{"formula": "Ba3SrNb2O9", "sg": "P63/m", "xc": "DD-RSH-CAM with spin-orbit coupling", "calculated electronic band gap [eV]": 6.69}
{"formula": "MnSc4Se7", "sg": "Cm", "xc": "r2SCAN meta-GGA", "calculated electronic band gap [eV]": 0.59}
{"formula": "ThCu3", "sg": "Cmcm", "xc": "r2SCAN meta-GGA", "calculated electronic band gap [eV]": 0.00}
{"formula": "ZrSnO4", "sg": "Cmmm", "xc": "HSE06 hybrid DFT", "calculated electronic band gap [eV]": 3.94}
{"formula": "NaInSnSe4", "sg": "I-4", "xc": "HSE06 hybrid DFT", "calculated electronic band gap [eV]": 2.53}
{"formula": "FeV2O6", "sg": "C2/m", "xc": "HSE06 hybrid DFT", "calculated electronic band gap [eV]": 2.10}
{"formula": "Sr3CrS5", "sg": "P63/mcm", "xc": "r2SCAN meta-GGA", "calculated electronic band gap [eV]": 0.00}
{"formula": "LiScVO4", "sg": "Imma", "xc": "HSE06 hybrid DFT", "calculated electronic band gap [eV]": 2.61}
{"formula": "Ba2CaTeO6", "sg": "Fm-3m", "xc": "DD-r2SCANH with spin-orbit coupling", "calculated electronic band gap [eV]": 6.64}
{"formula": "AgCuInGaTe4", "sg": "I-4", "xc": "r2SCAN meta-GGA", "calculated electronic band gap [eV]": 0.53}
{"formula": "beta-SrSi2", "sg": "I41/amd", "xc": "r2SCAN meta-GGA", "calculated electronic band gap [eV]": 0.00, "experimental value": "SrSi2 (SrSi2 type, P4332): band gap = 0.04 eV (thermal gap from carrier density at 180-300 K, Hall carrier density)"}
{"formula": "Ca3Fe2Zr2SiO12", "sg": "I41/acd", "xc": "HSE06 hybrid DFT", "calculated electronic band gap [eV]": 4.37}